r2SCAN+rVV10 predicts that ordered In$_{0.5}$Al$_{0.5}$Se$_{0.375}$S$_{0.625}$ (space group Pm) has a density ρ of 3.990 g/cm3, an average nearest-neighbour interatomic distance of 2.412 angstrom, a unit-cell parameter a of 7.986 angstrom, a length of lattice vector b of 3.763 angstrom, a cell length c of 13.36 angstrom and a cell angle beta (conventional cell) of 90.02 deg.
r2SCAN meta-GGA gives Cd$_2$ZnRu$_6$La$_6$ (space group Immm) an average bond length from Cd to its 4 closest atoms of 2.847 angstrom.
r2SCAN meta-GGA predicts that a neutral As vacancy defect (8-fold site) in Cd$_2$Ba$_2$As$_3$ (space group C2/m) (42-atom cell, from the pure elements) has a ΔE$_f$ of 1.91 eV.
r2SCAN+D3(BJ)-ATM gives the (11-20) surface of KAsF6 (space group R-3m) (3.7 Å film) a specific surface energy of 0.17 J/m².
mBEEF predicts that a (010) surface slab of Al$_5$Fe$_6$Mn (about 12 Å thick ({110} on the underlying cubic axes)) (remark: doubtful) has a calculated band-gap energy of 0.00 eV.
r2SCAN+rVV10 predicts that a neutral Mo vacancy defect in MoCuO$_4$ (space group Cmcm) (36-atom cell, from the pure elements) has a ΔE$_f$ of 10.05 eV.
DFT (PBEsol) gives a neutral Al-on-Ag antisite in AgCu4Al3 (space group Pmma) (32-atom cell, from the pure elements) a ΔE$_f$ of -0.28 eV.
HSE06 hybrid DFT gives a neutral P vacancy (site 3 of 5) in In3Al3P5As (space group Pmm2) (24-atom cell) a calculated largest eigenvalue gap in the neighborhood of the Fermi level of 0.788 eV and a calculated ε(lowest unoccupied) − ε(highest occupied) of 0.000 eV.
DFT (PBEsol) predicts that a neutral B vacancy in Zr2MoB6 (space group P6/mmm) (27-atom cell, from the pure elements) has a ΔE$_f$ of 1.62 eV.
r2SCAN+SOC gives the Rh$_4$Ir$_5$(100) surface (space group I4/mmm) (16.1 Å film) (remark: doubtful: it includes the strain energy of another functional's geometry) a specific surface energy of 2.78 J/m².
LAK predicts that Sn at the S position in SO$_3$ (space group P2$_1$/c) (1 in 8) has a total spin magnetic moment of the cell of 2 μ_B and a maximum site-projected spin moment of 0.781 μ_B.
DFT (PBEsol) predicts that Ta at the vanadium position (next to 12 Co) in Co$_7$V$_3$ (space group C2/m) (1 in 9) has a unit-cell parameter a of 12.74 angstrom, a length of lattice vector b of 3.507 angstrom, a cell length c of 4.948 angstrom, a mean distance between the dopant and its 12 nearest neighbours of 2.533 angstrom and an atomic volume change ΔΩ/Ω$_0$ of 1.502 %.
r2SCAN+D3(BJ)-ATM gives VNbO4 (space group I41/a) a maximum site-projected spin moment of 1.591 μ_B.
r2SCAN+D3(BJ)-ATM gives a neutral N vacancy defect in CuH$_3$NCl (space group I2$_1$3) (48-atom cell, from the pure elements) a ΔE$_f$ of 4.30 eV.
HSE06 hybrid DFT gives Bi at the Sn position in SnCaO$_3$ (space group Pnma) (1 in 8) a calculated largest eigenvalue gap in the neighborhood of the Fermi level of 2.012 eV, a calculated ε(lowest unoccupied) − ε(highest occupied) of 0.776 eV, a total spin magnetic moment of the cell of 1 μ_B and a maximum site-projected spin moment of 0.173 μ_B. Experimentally, undoped SnCaO3 (orthorhombic perovskite, Pnma) has a band gap of 4.4 eV.
HSE06 hybrid DFT predicts that MgPd5Al4 (space group P4/mmm) has a D(E) averaged from about 0.2 eV below to about 0.2 eV above E$_F$ of 0.295 states/eV per atom.
r2SCAN+SOC gives the LaMg$_8$Sb$_6$(10$\bar{1}$1) surface (space group R$\bar{3}$) (13.3 Å film) a D(E) averaged from about 0.2 eV below to about 0.2 eV above E$_F$ of 0.341 states/eV per atom.
r2SCAN+D3(BJ) predicts that the PdBaO$_3$(10$\bar{1}$0) surface (space group P6$_3$mc) (19.6 Å film) has an IP of 3.98 eV.
DFT (PBEsol) predicts that the (110) surface of PuSb2 (space group Cmce) (6.5 Å film) has an average nearest-neighbour interatomic distance of 3.006 angstrom, a distance between the top and bottom atomic planes of the slab of 4.288 angstrom and a smallest interatomic separation of 2.855 angstrom.
DD-PBE0 gives Sc at the In position in InAgMg$_2$Te$_4$ (space group I$\bar{4}$2m) (1 in 5) a calculated largest eigenvalue gap in the neighborhood of the Fermi level of 2.249 eV and a calculated ε(lowest unoccupied) − ε(highest occupied) of 2.249 eV.
HSE06 hybrid DFT predicts that a neutral Ge vacancy (site 2 of 5) in Ge5Si11 (space group Cm) (32-atom cell, Ge-rich) (remark: doubtful: it includes the strain energy of another functional's geometry) has a ΔE$_f$ of 3.92 eV.
HSE06 hybrid DFT gives P at the N position in Sn$_2$CN$_2$O (space group Pccn) (1 in 16) a calculated largest eigenvalue gap in the neighborhood of the Fermi level of 1.739 eV and a calculated ε(lowest unoccupied) − ε(highest occupied) of 1.739 eV.
DFT (PBEsol) gives AgBaF$_6$ (space group R$\bar{3}$m) an E$_f$ of -2.06 eV atom⁻¹.
HSE06 hybrid DFT gives AlMg$_3$Co$_6$Si$_2$ (space group Immm) a calculated band-gap energy of 0.00 eV.
DFT (PBEsol) gives the (010) surface of Sr2YSbO6 (space group P21/c) (11.7 Å film) a calculated band-gap energy of 2.29 eV.
r2SCAN meta-GGA gives the NiLaCa$_2$(110) surface (space group P4mm) (10.0 Å film) a specific surface energy of 0.61 J/m².
r2SCAN meta-GGA predicts that N at the O position (4-fold site) in GdO$_2$ (space group C2/m) (1 in 16) (remark: doubtful: the run may have ended in a false, metastable or unconverged electronic or spin state) has a calculated largest eigenvalue gap in the neighborhood of the Fermi level of 2.691 eV and a calculated ε(lowest unoccupied) − ε(highest occupied) of 0.751 eV.
r2SCAN meta-GGA predicts that PdRh$_6$Cr (space group P4/mmm) (remark: doubtful) has a calculated band-gap energy of 0.00 eV.
r2SCAN meta-GGA gives the Pt$_5$RhTa$_6$(001) surface (space group Immm) (5.9 Å film) an average nearest-neighbour interatomic distance of 2.755 angstrom, a distance between the top and bottom atomic planes of the slab of 3.844 angstrom and a smallest interatomic separation of 2.740 angstrom.
HSE06 hybrid DFT gives a neutral Pt vacancy defect in PtPdCaGe$_2$ (space group I$\bar{4}$m2) (25-atom cell, from the pure elements) (remark: doubtful: it includes the strain energy of another functional's geometry) a ΔE$_f$ of 1.65 eV.
r2SCAN+SOC predicts that AuPd$_{14}$Nb (space group P4/mmm) has a D(E) averaged from about 0.4 eV below to about 0.4 eV above E$_F$ of 1.018 states/eV per atom.
DFT (PBEsol) predicts that Ti at the Ga position (site 1 of 3) in ordered Ga$_{0.875}$Al$_{0.125}$As (space group Fmm2) (1 in 21) has a total spin magnetic moment of the cell of 0.998 μ_B and a maximum site-projected spin moment of 0.676 μ_B.